DFT results

Calculations on Fe<sub>3</sub>Se<sub>3</sub>S (space group R-3m) with DFT (r2SCAN) yield a magnetic moment per atom of 1.37 μB per atom.
Calculations on ReFe2Si3 (space group Cmmm) with DFT (r2SCAN) yield a magnetic moment per atom of 0.74 μB per atom.
Calculations on Sc<sub>2</sub>RuFeO<sub>6</sub> (space group P4/mmm) with optB86b-vdW+U+SOC yield a magnetic moment per atom of 0.58 μB per atom.
Calculations on SmTi<sub>2</sub>AlN (space group P4/mmm) (under an applied pressure of 1.5 GPa) with DFT-PBEsol yield a magnetic moment per atom of 1.20 μB per atom.
Calculations on ThCr2Si2-type SmCo2P2 (+1.6% uniaxial deformation along [001]) with BEEF-vdW yield a magnetic moment per atom of 1.43 μB per atom.
With DFT (LDA), we obtain for C<sub>14</sub>H<sub>20</sub>CuF<sub>12</sub>N<sub>2</sub>O<sub>2</sub> (space group P2/c) a magnetic moment per atom of 0.02 μB per atom.
Calculations on Ba2MnGa2O6 (space group R-3m) (at 5 GPa) with DFT (r2SCAN) yield a magnetic moment per atom of 0.27 μB per atom.
Calculations on DyIBr (space group P2<sub>1</sub>/m) with r2SCAN+D3(BJ) yield a magnetic moment per atom of 1.43 μB per atom.
With r2SCAN+SOC, we obtain for Lu<sub>2</sub>CrAlO<sub>6</sub> (space group P4/mmm) (remark: not the ground state) a magnetic moment per atom of 0.30 μB per atom.
With mBEEF, we obtain for V2Fe3Ni4 (space group C2/m) (remark: doubtful) a magnetic moment per atom of 0.69 μB per atom.
Calculations on PuAl3 (space group Pm-3m) with PBEsol+SOC yield a magnetic moment per atom of 0.00 μB per atom.
Calculations on Fe<sub>2</sub>CoPd (space group P-6m2) (cell parameters taken from Fe<sub>2</sub>CoNi) with DFT (LDA) yield a magnetic moment per atom of 0.45 μB per atom.
With LAK, we obtain for CoV (space group Pm-3m) (+1% [110] uniaxial strain) a magnetic moment per atom of 0.99 μB per atom.
Calculations on Co<sub>4</sub>Ga (space group I4/m) with optB88-vdW+SOC yield a magnetic moment per atom of 0.99 μB per atom.
Calculations on KNp<sub>2</sub>Te<sub>6</sub> (space group Immm) ((001)-plane biaxial strain: +3%, cell clamped out of plane) with DFT (r2SCAN) yield a magnetic moment per atom of 0.78 μB per atom.
With DFT (r2SCAN), we obtain for Tm<sub>2</sub>PdPtSb<sub>2</sub> (space group P-4m2) a magnetic moment per atom of 0.59 μB per atom.
With MVS, we obtain for Co<sub>4</sub>Cu (space group I4/m) a magnetic moment per atom of 1.47 μB per atom.
Calculations on Mn3Sn (space group Pm-3m) with DFT-PBEsol (remark: not the ground state) yield a magnetic moment per atom of 1.50 μB per atom.
Calculations on Tl<sub>4</sub>MoS<sub>4</sub> (space group P-43m) with HSEsol (remark: doubtful) yield a magnetic moment per atom of 0.22 μB per atom.
With hybrid DFT (HSE06), we obtain for LaCoO<sub>3</sub> (space group Imma) (under an applied pressure of 3 GPa) a magnetic moment per atom of 0.00 μB per atom. When LaCoO3 (phase not stated) is measured, the saturation moment per atom is 0.14 μB (film, 10 K, epitaxially strained on LSAT(111)).
Calculations on TiNb<sub>2</sub>Mn<sub>3</sub> (space group P4/mmm) (+3.6% [001] uniaxial strain) with MS1 yield a magnetic moment per atom of 0.00 μB per atom.
With DFT (r2SCAN), we obtain for BaGdS<sub>2</sub> (space group R-3m) a magnetic moment per atom of 1.78 μB per atom.
Calculations on CoNi<sub>5</sub>Cu<sub>4</sub> (space group P4/mmm) with DFT (r2SCAN) yield a magnetic moment per atom of 0.38 μB per atom.
With DFT (r2SCAN), we obtain for beta-MnO<sub>2</sub> (-0.75% equibiaxial strain in (001)) a magnetic moment per atom of 0.00 μB per atom.
With DFT-PBEsol, we obtain for TiFe<sub>2</sub>Ga (space group P4/mmm) a magnetic moment per atom of 0.19 μB per atom.
With v2-sregTM, we obtain for CuCo<sub>3</sub>Au<sub>3</sub>In<sub>3</sub> (space group P3m1) a magnetic moment per atom of 0.30 μB per atom.
Calculations on MnFeSe<sub>2</sub> (space group P-4m2) with rev-vdW-DF2 yield a magnetic moment per atom of 0.74 μB per atom.
With DFT-PBEsol, we obtain for Sr<sub>2</sub>MnReO<sub>6</sub> (space group Fm-3m) (remark: doubtful) a magnetic moment per atom of 0.15 μB per atom. Measurements on Sr2MnReO6 (double perovskite, P21/c) find a saturation moment per atom of 0.28 μB (4.2 K, at 5 T).
Calculations on Sr<sub>3</sub>Ru<sub>2</sub>O<sub>7</sub> (space group I4/mmm) with r2SCAN+D3(BJ) yield a magnetic moment per atom of 0.34 μB per atom.
With DFT (r2SCAN), we obtain for MgMn<sub>2</sub>Cl<sub>6</sub> (space group C2/m) (remark: not the ground state) a magnetic moment per atom of 1.11 μB per atom.
With N12, we obtain for CoCuAg (space group I4mm) (under an applied pressure of 8 GPa) a magnetic moment per atom of 0.48 μB per atom.
With HSE12s, we obtain for W3VCrN5 (space group R3m) (remark: not the ground state) a magnetic moment per atom of 0.47 μB per atom.